Calculated properties

Calculations on an Al atom occupying a Si lattice site next to Si on the C site in 4H-SiC with HSE06 (remark: Al_Si–Si_C(+5) may not be converged) yield a binding energy for Fermi energy at the valence band edge (positive means attraction) of 1.68 eV. Calculations on a (01-12)-oriented rhombohedral CaIn2HfO6 surface (R3, rhombohedral) (top layer 2 O, then CaHf, from the bulk band edges) with HSE06 yield a VBM depth below vacuum of 6.4 eV. With r2SCAN, we obtain for a (210)-oriented cubic In3GaP4 surface (P-43m, cubic) (top layer P, then 2 In, from the bulk band edges) an EA of 3.9 eV. With HSE06, we obtain for Ga on Zn's site next to Zn on Ga's site in InGaZnO4 (P2/m) (an ordered alloy) a binding energy for Fermi energy at the valence band edge (positive means attraction) of 0.05 eV, a binding energy for Fermi energy at mid-gap (positive means attraction) of 0.52 eV, a binding energy for Fermi energy at the conduction band edge (positive means attraction) of 0.52 eV and a binding energy for neutral pair from neutral constituents (positive means attraction) of 2.89 eV. With CCSD(T) embedded in RPA+, we obtain for S migration by the interstitial mechanism in AlN (wurtzite, charge -2) (remark: r2SCAN's barrier changed by +0.35 eV from the smaller supercell to the larger, so it may not be converged in the cell's size; r2SCAN's value in the smaller cell, where this and the later corrections are taken, differs from the larger cell's by 0.38 eV; this method missed its lab check) an E_mig (within the (0 0 1) plane) of 1.16 eV. With HSE06, we obtain for a Na atom occupying a Zn lattice site next to a Na atom occupying a Zn lattice site in zinc-blende ZnS a binding energy for Na_{Zn}^{-} + Na_{Zn}^{-} + 2 h⁺ ⇌ (Na_{Zn}–Na_{Zn})^{0} (positive means attraction) of 1.58 eV and a binding energy for Na_{Zn}^{-} + Na_{Zn}^{-} ⇌ (Na_{Zn}–Na_{Zn})^{2-} (positive means attraction) of -0.50 eV. Calculations on the random-alloy phase of GaN0.933Sb0.067 (F-43m, cubic) with r2SCAN yield an average nearest-neighbor distance d(Ga–N) of 1.97 Å and an average nearest-neighbor distance d(Ga–Sb) of 2.40 Å. With r2SCAN, we obtain for a (001)-oriented monoclinic La3Pt4Ga2 surface (C2/m, monoclinic) (top layer Pt, then Ga) a work function of 3.1 eV.